Simulation summary

crystal	symmetry	case	functional	remark	result
ordered Hf0.5Zr0.5O2	P2_1/c	-	DFT (PBE)	-	calculated band gap 3.7 eV
ordered Ge1.5Si1.5C	R3m	Sb substitutional on Si (Sb_{Si}) (next to 3 C and 1 Si), 1 in every 12 substituted	PW91	doubtful: it includes the strain energy of another functional's geometry	substitution energy 1.1 eV
BeCdZnSe3 (11-20) surface	P3m1	7.9 Å slab	r2SCAN meta-GGA	-	surface energy 0.3 J/m²
MgO	-	(001) film, about 8 Å thick, with Te for the outermost O	DFT (PBE)	-	calculated band gap 0.0 eV